We ran PBEsol on YSc4InN6 in Cm and found that its bulk modulus is 196 GPa.
We ran PBE on SiGeO4 in Cmmm and found that its bulk modulus is 237 GPa.